Simulation summary

When HCOO adsorbed on ethylbenzene-precovered Mo(321) (1.2 PhEt/nm²) (1.67 nm² cell, PhEt: ethylbenzene) is calculated with rev-vdW-DF2 (remark: this method missed its lab check on clean surfaces; the clean surface's cell may differ in width), the shift in adsorption energy vs. the clean surface (positive if weaker) is 0.00 eV.
When Cu(hfac)(cod) adsorbed on Al-terminated θ-CuAl2(001) precovered with 15.9 Al per nm² (1.83 nm² cell, cod: 1,5-cyclooctadiene, hfac: hexafluoroacetylacetonate) is calculated with rev-vdW-DF2 (remark: this method missed its lab check on clean surfaces; the surface itself rearranges; a bond is so stretched that an adsorbate may be little more than its pieces; an adsorbed state may be short-lived; it may split as it lands; the clean surface was searched harder than the layer), the shift in adsorption energy vs. the clean surface (positive if weaker) is 0.20 eV.
We ran RPBE//rev-vdW-DF2 on SiCl4 adsorbed on Si-terminated CoSi2(111) precovered with 2.7 Me-amd per nm² (1.49 nm² cell, Me-amd: N,N'-dimethylacetamidinate) (remark: the same calculation in rev-vdW-DF2 missed its lab check on clean surfaces; the layer has a lower arrangement that the search missed; the clean surface's cell may differ in width) and found that its shift in adsorption energy vs. the clean surface (positive if weaker) is -0.38 eV.
When HCOOH adsorbed on Ir(211) precovered with 1.6 (MeCp) per nm² (1.82 nm² cell) is calculated with optB88-vdW//rev-vdW-DF2 (remark: the same calculation in rev-vdW-DF2 missed its lab check on clean surfaces; the clean surface's cell may differ in width), the shift in adsorption energy vs. the clean surface (positive if weaker) is 0.01 eV.
We ran rev-vdW-DF2 on SiH3Cl on CH3O-covered, Si-terminated NbSi2(10-12) (CH3O coverage 7.8 nm⁻²) (1.53 nm² cell) (remark: this method missed its lab check on clean surfaces; the surface itself rearranges; an adsorbed state may be short-lived; it may split as it lands; it binds differently on the clean surface) and found that its shift in adsorption energy vs. the clean surface (positive if weaker) is 0.76 eV.
We ran rev-vdW-DF2 on SiH3CH3 on Mo3Si(110) with Si termination and an C precoverage of 11.1 per nm² (1.35 nm² cell) (remark: this method missed its lab check on clean surfaces; the surface itself rearranges; the layer rearranges into a lower form than its reference; an adsorbed state may be short-lived; it may split as it lands; the layer has a lower arrangement that the search missed; may include a further rebuilding of the surface; it binds differently on the clean surface) and found that its shift in adsorption energy vs. the clean surface (positive if weaker) is 1.02 eV.
We ran rev-vdW-DF2 on Mo(CO)6 on the Si-terminated tetragonal MoSi2(112) surface at an initial Cl coverage of 6.1 atoms/nm² (1.65 nm² cell) (remark: this method missed its lab check on clean surfaces; the surface itself rearranges; an adsorbed state may be short-lived; the search may have missed a lower arrangement of the layer; may include a further rebuilding of the surface; it binds differently on the clean surface) and found that its shift in adsorption energy vs. the clean surface (positive if weaker) is 0.03 eV.
We ran r²SCAN+rVV10//rev-vdW-DF2 on atomic H adsorbed on Al/Sc-terminated Al3Sc(111) precovered with 2.5 (MeCp) per nm² (2.03 nm² cell) (remark: the same calculation in rev-vdW-DF2 missed its lab check on clean surfaces; the surface itself rearranges; may include a further rebuilding of the surface; the clean surface's cell may differ in width) and found that its shift in adsorption energy vs. the clean surface (positive if weaker) is 0.10 eV.
When Al(CH3CH(CH2)CH3)3 adsorbed on Al-terminated RuAl(100) precovered with 1.9 (EtCp) per nm² (1.61 nm² cell) is calculated with rev-vdW-DF2 (remark: this method missed its lab check on clean surfaces; the layer rearranges into a lower form than its reference; it binds differently on the clean surface), the shift in adsorption energy vs. the clean surface (positive if weaker) is 0.75 eV.
We ran optB88-vdW//rev-vdW-DF2 on TiCpCl3 adsorbed on Al-terminated γ-TiAl(110) precovered with 3.7 CH3CH(CH2)CH3 per nm² (1.37 nm² cell) (remark: the same calculation in rev-vdW-DF2 missed its lab check on clean surfaces; the surface itself rearranges; may include a further rebuilding of the surface; it binds differently on the clean surface) and found that its shift in adsorption energy vs. the clean surface (positive if weaker) is 0.34 eV.
When AlH(CH3) adsorbed on the Al/Ni-terminated (110) surface of NiAl precovered with 1.2 iPr-dad per nm² (1.64 nm² cell, iPr-dad: 1,4-diisopropyl-1,4-diazabutadiene) is calculated with rev-vdW-DF2 (remark: this method missed its lab check on clean surfaces; the clean surface's cell may differ in width), the shift in adsorption energy vs. the clean surface (positive if weaker) is 0.03 eV.
When SiHCl2 on IrSi(011) (axes b < a < c), Si termination, precovered with 5.1 F per nm² (1.57 nm² cell) is calculated with rev-vdW-DF2 (remark: this method missed its lab check on clean surfaces; an adsorbed state may be short-lived), the shift in adsorption energy vs. the clean surface (positive if weaker) is 0.35 eV.
We ran optB88-vdW//rev-vdW-DF2 on SiH3Cl adsorbed on Si-terminated TaSi2(10-12) precovered with 11.8 Si per nm² (1.53 nm² cell) (remark: the same calculation in rev-vdW-DF2 missed its lab check on clean surfaces; it may split as it lands; it binds differently on the clean surface) and found that its shift in adsorption energy vs. the clean surface (positive if weaker) is 0.31 eV.
When Ru(cyclo[CH2CHCHCHCHCH]) on Ru(10-15) with an O areal density of 11.8 nm⁻² (1.35 nm² cell) is calculated with r²SCAN+rVV10//rev-vdW-DF2 (remark: the same calculation in rev-vdW-DF2 missed its lab check on clean surfaces; the layer rearranges into a higher form than its reference, and a lower one may exist; an adsorbate's ring lies on the surface, and has nearly left its metal; the search may have missed a lower arrangement of the layer; it binds differently on the clean surface), the shift in adsorption energy vs. the clean surface (positive if weaker) is 1.63 eV.
We ran optB88-vdW//rev-vdW-DF2 on Ni(CH2CHCH2) on δ-Ni2Si(100) in the b < a < c setting, Ni-terminated, precovered with SiCl (8.6 nm⁻²) (1.05 nm² cell) (remark: the same calculation in rev-vdW-DF2 missed its lab check on clean surfaces; the layer rearranges into a lower form than its reference; it binds differently on the clean surface) and found that its shift in adsorption energy vs. the clean surface (positive if weaker) is 1.70 eV.
We ran rev-vdW-DF2 on SiH3CH3 coadsorbed with a pre-existing acetylacetonate adlayer (1.9 acac per nm²) on a Ni/Si-terminated NiSi(111) slab (1.54 nm² cell, acac: acetylacetonate) (remark: this method missed its lab check on clean surfaces; the clean surface's cell may differ in width) and found that its shift in adsorption energy vs. the clean surface (positive if weaker) is -0.03 eV.
We ran RPBE//rev-vdW-DF2 on SiH2I2 on PtSi(011) (axes b < a < c), Si termination, precovered with 6.3 I per nm² (1.58 nm² cell) (remark: the same calculation in rev-vdW-DF2 missed its lab check on clean surfaces; the surface itself rearranges; it binds differently on the clean surface) and found that its shift in adsorption energy vs. the clean surface (positive if weaker) is 0.05 eV.
When H2O2* on Rh(111) at an EtCp precoverage of 1.9 nm⁻² (1.57 nm² cell) is calculated with optB88-vdW//rev-vdW-DF2 (remark: the same calculation in rev-vdW-DF2 missed its lab check on clean surfaces; an adsorbed state may be short-lived; the clean surface's cell may differ in width), the shift in adsorption energy vs. the clean surface (positive if weaker) is -0.06 eV.
When Ti(N(CH3)2)3Cp adsorbed on Si-terminated C54-TiSi2(111) precovered with 8.8 Cl per nm² (1.82 nm² cell) is calculated with RPBE//rev-vdW-DF2 (remark: the same calculation in rev-vdW-DF2 missed its lab check on clean surfaces; may include a further rebuilding of the surface; it binds differently on the clean surface), the shift in adsorption energy vs. the clean surface (positive if weaker) is -0.11 eV.
When Co(acac)2 adsorbed on Al/Co-terminated CoAl(110) precovered with 5.0 CH3 per nm² (1.6 nm² cell, acac: acetylacetonate) is calculated with optB88-vdW//rev-vdW-DF2 (remark: the same calculation in rev-vdW-DF2 missed its lab check on clean surfaces; the program warned about an electronic state; it binds differently on the clean surface), the shift in adsorption energy vs. the clean surface (positive if weaker) is 1.71 eV.
When SiHCl3 adsorbed on Si-terminated MnP-type RhSi(011) (axes b < a < c) precovered with 3.8 CH2CHCH2 per nm² (1.58 nm² cell) is calculated with r²SCAN+rVV10//rev-vdW-DF2 (remark: the same calculation in rev-vdW-DF2 missed its lab check on clean surfaces; the layer has a lower arrangement that the search missed; it binds differently on the clean surface), the shift in adsorption energy vs. the clean surface (positive if weaker) is 0.06 eV.
We ran RPBE//rev-vdW-DF2 on WO2 on the Si-terminated tetragonal WSi2(112) surface at an initial O coverage of 12.1 atoms/nm² (1.24 nm² cell) (remark: the same calculation in rev-vdW-DF2 missed its lab check on clean surfaces; the surface itself rearranges; the layer rearranges into a higher form than its reference, and a lower one may exist; an adsorbed state may be short-lived; may include a further rebuilding of the surface; the clean surface was searched harder than the layer) and found that its shift in adsorption energy vs. the clean surface (positive if weaker) is 1.24 eV.
When Al(CH3)2Cl on Al3Ti(110) with Al termination and an Cl precoverage of 10.0 per nm² (1.4 nm² cell) is calculated with rev-vdW-DF2 (remark: this method missed its lab check on clean surfaces; the surface itself rearranges; the layer rearranges into a lower form than its reference; an adsorbed state may be short-lived; an adsorbate has partly split; may include a further rebuilding of the surface), the shift in adsorption energy vs. the clean surface (positive if weaker) is 3.43 eV.